HfPt2Se3Te3 (space group No. 157)
functional: rev-vdW-DF2
enthalpy of formation: -0.5 eV per atom

Y4GaAlN6 (space group No. 12)
functional: PET-OMat-S (machine-learned potential)
enthalpy of formation: -1.2 eV per atom

Mn3Sn (space group No. 223)
functional: r²SCAN+rVV10
remark: not the ground state
enthalpy of formation: 0.0 eV per atom

CuCd2Sn3O6 (space group P4mm)
functional: r²SCAN+rVV10
enthalpy of formation: -1.1 eV per atom